First-principles data

Formula; Space group; Case; experiment; Functional; Remark; Result
Ta(110); Im-3m; 13.9 Å film; Ta (bcc, Im-3m): mean surface energy 2.9 J/m² (value for 0 K); PET-OMat-S (machine-learned potential); -; surface energy 2.22 J/m²
SrCaPCl(110); P4/mmm; 9.1 Å film; -; DFT (PBE); doubtful: it includes the strain energy of another functional's geometry; surface energy 0.28 J/m²
Pb2HfTiO6; Pmm2; F substituting for O (site 5 of 5), 8.33% F; -; DFT (PBE); doubtful; "net spin moment of the cell 0.169 μB; largest spin moment on one atom 0.082 μB"
RuCoSi₂; P2₁; -; -; SevenNet-l3i5 (machine-learned potential); -; bulk modulus 193 GPa
Au₃AgCu₂Sn₂; Pm; -; -; TPSS; -; density of states within about 0.4 eV of the Fermi level 0.276 states/eV per atom
GaAlN₂(11-20); P3m1; 4.7 Å film; -; vdW-DF; doubtful: it includes the strain energy of another functional's geometry; surface energy 2.20 J/m²
Hf₃Ti₂Ga₃; P6₃/mcm; neutral Ga_Hf, 32-atom cell; -; DFT (PBEsol); -; density of states within about 0.4 eV of the Fermi level 0.826 states/eV per atom
TaS2; R-3m; I substituting for S (site 2 of 2), 1 in 16; -; DFT-LDA; doubtful: it includes the strain energy of another functional's geometry; substitution energy 1.00 eV
GaAl₄PSb₄(11-20); R3m; 8.5 Å film; -; DFT (PBE); -; calculated band gap 0.77 eV
face-centered tetragonal In(101); -; 16.6 Å film; bulk In (I4/mmm): band gap 0 eV (a metal, no gap); DFT (PBEsol); -; calculated band gap 0.00 eV
FeSb(11-20); P6₃/mmc; 8.0 Å film; -; DFT (PBE); -; "density of states within about 0.2 eV of the Fermi level 1.343 states/eV per atom; spin polarisation near the Fermi level -62.74 %; largest spin moment on one atom 2.376 μB"
HfZrO₄(010); Pmmn; 5.4 Å film; -; DFT (PBE); -; electron affinity 2.24 eV
Pb2SSe; R-3m; (11-20) surface, 4.2 Å film; -; DFT (PBE); -; electron affinity 2.93 eV
ThGa₂; P6/mmm; Si_Ga, under -0.75% of biaxial strain in the (0001) plane, 1 in 16; -; DFT (PBEsol); doubtful; density of states within about 0.4 eV of the Fermi level 0.493 states/eV per atom
rock-salt SnAs; Fm-3m; -; -; DFT (r2SCAN); -; bulk modulus 72 GPa
InSc₃O₆; R3; -; -; DFT-LDA; -; mean electron mass 0.60 electron masses